formula  space group  case  theory  remark  result
the gas-phase dissociative electron attachment e⁻ + GeMe(OH) → GeMe⁻ + OH  -  -  ωB97M-V//ωB97X-D3(BJ)  not checked against measurements  thermochemical reaction threshold ΔE(0 K) 3.67 eV
monoclinic IGZO  P2/m  native O interstitial next to a H interstitial defect, ordered cation arrangement, net magnetization 0 μB (q = +1), 1 μB (q = 0), local-minimum rather than ground-state structure for q = +1  DD-r²SCAN  a lower electronic state was found; one charge is never the lowest (negative U); such values missed their lab check  E_rel (q = +1, from the q = 0 geometry) 3.30 eV
unsupported orthorhombic SnO₂(001) film (α-PbO₂ type, Pbcn, 4 cation layers)  -  4.7 x 5.7 x 5.2 Å reference cell for hkl, uncovered surfaces  PBEsol on r²SCAN+rVV10 geometries  not checked against measurements; it may have no barrier to the lower form; only metastable  γ_surf (mean of both faces) 1.52 J/m^2; formation energy from the bulk rutile polymorph (P42/mnm) 683.6 meV per cation; absolute vacuum-level difference between the two surfaces 0.16 eV
wurtzite ZnO with 33.3% Mg on the cation sublattice  -  (0001) film, -3% biaxial strain, one Zn₃₂Mg₁₆O₄₈ SQS, lowest-barrier unconstrained switching path found, 48 f.u.  r²SCAN+rVV10  not checked against measurements  energy barrier for polarization reversal 72.1 meV per formula unit
initially bare monoclinic HfO2(-111), after adsorbing 1.5 HF per nm²  -  removal of one surface atom as H2O(g), 1.31 nm² cell  RPBE//r²SCAN+rVV10  not checked against measurements; an upper bound  energy cost of removal at the easiest site found, with any ligands abstracted from the surface 1.58 eV
interstitial O in amorphous In-Ga-Zn oxide (In:Ga:Zn = 1:2:1)  -  at a site where it rests at charge 0 as a peroxide ion, with O bonded to Ga at 1.87 Å, Zn at 2.22 Å, and O bonded to Zn at 1.96 Å, In at 2.15 Å, Fermi level at the conduction band minimum, against ½O2  r2SCAN  a learned potential made the glass; not checked against measurements, and a related check on crystals missed; one site in one model  E_form, charge state 0 1.08 eV; E_form, charge state -2 -0.58 eV
gas-phase reaction SnH3(OEt) → SnH3 + OEt  -  -  a collision-limit estimate on r²SCAN-D4//PBE0-D3(BJ)  not checked against measurements  log10 of an upper bound on the high-pressure rate constant in s⁻¹ at 200 °C -13.9; log10 of an upper bound on the high-pressure rate constant in s⁻¹ at 300 °C -8.2; log10 of an upper bound on the high-pressure rate constant in s⁻¹ at 400 °C -4.2
4H-silicon carbide  P6₃mc  B at the C position, 4H polytype, quasicubic carbon site, -1 charge state, defect density 1 × 10²⁰ cm⁻³, without phonon-electron scattering, orientational average  r²SCAN + T-matrix and Boltzmann transport  this method missed its lab check on dopants that give free carriers; the defect's scattering is probably a little low; the change in the bonds probably reaches beyond the atoms calculated  lattice thermal conductivity at 300 K with defect scattering from force-constant changes only 395 W m⁻¹ K⁻¹
an intermediate of the gas-phase addition MoO2I2 + BH3 → MoH(O)(BH2O)I2  -  singlet, with both the old and the new bonds  ωB97X-D3(BJ)  -  length of the B–H bond that is cleaved in the reaction 1.41 Å; Mayer bond order of the B–H bond broken in the reaction 0.38; r(Mo–H) for the bond made in the reaction 1.79 Å; Mayer bond order of the Mo–H bond formed in the reaction 0.56; r(B–O) for the bond made in the reaction 1.46 Å; Mayer bond order of the B–O bond formed in the reaction 0.87
m-ZrO₂(-111), clean before modification, with 1.5 O nm⁻² converted to 2 Br each  -  cell area 1.33 nm²  HSE06//r²SCAN+rVV10  -  E_VBM − E_vac of the slab -7.52 eV; E_CBM − E_vac of the slab -3.14 eV
a-SiBCN containing 8 at.% H (Si₂₈B₂₄N₅₄C₈H₁₀ cell)  -  reaction B-N + HF → B-F + H-N of one molecule with one B-N bond, at one representative 1.51 Å bond, attacked B coordinated to 2 N and 1 C, leaving N coordinated to 1 B and 2 Si at 124° and 140° to that bond  r²SCAN+rVV10  the glass is a bond-switching model; this glass's gap and easiest reactions may be those of defects; the attacked bond doesn't fully break  transition-state ΔZPE with respect to the free molecule and the bare glass -0.03 eV; ΔZPE of reaction (vs. free molecule + bare glass) 0.12 eV
surface-fluorinated monoclinic HfO₂(-111) (F coverage: 18.3 atoms/nm²)  -  reaction Hf(HCOO)* + F* + HCOOH(g) → Hf(HCOO)2* + HF(g) at a top Hf atom (originally bonded to already come out onto the surface, 6.3 Å from its site, and has 6 F), for a reconstructed variant of the surface, lateral cell area 1.31 nm²  r²SCAN+rVV10  not checked against measurements; the surface has many rebuilt forms, and lower ones may exist; the surface is metastable, as it has a lower form  reaction energy for uptake of the ligand -0.67 eV
bare (10-10) face of AlN  -  F atom (bonded to Al of the surface; F-surface Al 1.69 Å; one of 2 alike) of reacted SF6 (split into F3S (on N) and 3 × F (on Al)), at a coverage of 1.08/nm²  r²SCAN ΔSCF on r²SCAN+rVV10 geometries  its lab check passed, but had no case like this; other products may be lower  F 1s core ionization energy (relative to the vacuum level of the surface with no adsorbate, calibrated using one experimental peak) 689.78 eV
glassy In₂O₃  -  In atom (bonded to 5 O; 3.93 Å from the defect) at an O vacancy (charge 0; the missing O was bonded to 4 In; nearest metals In at 1.8 Å, In at 2.0 Å, In at 2.6 Å, In at 3.0 Å and In at 3.7 Å)  r2SCAN  not checked against measurements; a learned potential made the glass; it may ionize in a larger cell; with the core hole its sign may differ  initial-state contribution to the In 1s binding energy shift from the average over In atoms in the defect-free film 0.06 eV; In 1s binding energy shift without final-state effects, relative to the same atom in the absence of the defect 0.05 eV
gas-phase reaction AlMe2(CF3) → AlMe2 + CF3  -  -  CCSD(T)//PBE0-D3(BJ)  not checked against measurements  bond dissociation enthalpy at 298 K 345.8 kJ mol⁻¹
MeNH2 adsorbed on bare Ge(100), with buckled dimers (p(2×2))  -  molecularly adsorbed at 0.78 per nm²  RPA+rSE@PBEsol//r²SCAN+rVV10  this method missed its lab check  energy of adsorption, negative when adsorption is favorable -1.42 eV
gas-phase dissociative electron attachment e⁻ + SnCl3(SMe) → SnCl3⁻ + SMe  -  -  PBE0-D3(BJ)//ωB97X-D3(BJ)  not checked against measurements  thermochemical reaction threshold ΔE(0 K) -1.32 eV
hexagonal Ba₃Al₅  P6₃/mmc  r2SCAN-optimized geometry  r²SCAN + Boltzmann transport with a constant relaxation time  this method missed its lab check on Hall coefficients for a constant mean free path; the mean Hall coefficient's sign depends on the scattering that is assumed  ordinary Hall effect (OHE) coefficient in a weak a-axis magnetic field at 295 K (negative for electrons) 1.61 ×10⁻¹⁰ m³/C; low-field ordinary R_H (295 K, H ∥ c) -12.2 ×10⁻¹⁰ m³/C; ordinary ⟨R_H⟩ (295 K, B → 0, orientation average) -2.99 ×10⁻¹⁰ m³/C
the reaction SiN* → N* + Si* on Al/Ir-terminated IrAl(110)  -  -  optB88-vdW//rev-vdW-DF2  not checked against measurements  ΔE of reaction with adsorbates at infinite separation 0.23 eV
NiAl  Pm-3m  Pd on Al's site  r²SCAN + defect scattering theory  not checked against measurements  Δρ_0/c in the dilute limit 4.52 μΩ cm per at.%
gas-phase dissociative electron attachment e⁻ + SiMe2(NEt2) → SiMe(NEt2) + CH3⁻  -  -  CCSD(T)//ωB97X-D3(BJ)  not checked against measurements  thermochemical reaction threshold ΔE(0 K) 1.93 eV
gas-phase dissociation TaCl4(StBu)⁺ → TaCl4⁺ + StBu  -  -  ωB97M-V//ωB97X-D3(BJ)  not checked against measurements  reaction energy for dissociation at 0 K 1.34 eV
amorphous SiO2 with 4.1 OH per nm²  -  reaction O-[C5H13O2Si]* + HfCl4 → O-HfCl3* + [C5H13O2Si]Cl at a full inhibitor layer of trimethoxy(propyl)silane (bound by Si(nPr)(OMe)3 + H* → SiC5H13O2* + CH4O; 2.8 per nm²), less one molecule per cell,, 1.45 nm² cell  ωB97M-V//r²SCAN+rVV10  not checked against measurements; an unconfirmed saddle; one patch of a glass that a learned potential made; the slab has a lower form  transition-state energy relative to the separated reactants 0.62 eV; transition-state energy relative to the adsorbed state 1.99 eV
gas-phase reaction RhCl3 + SiH4 → RhHCl2 + SiH3Cl  -  -  ωB97M(2)//PBE0-D3(BJ)  not checked against measurements; a ground state's spin is unsure; the reactants first form a complex; the products need a change of spin; a lower saddle may have been missed; oxidative addition wasn't searched  one-step barrier height in enthalpy at 298 K with respect to the free reactants -68.3 kJ mol⁻¹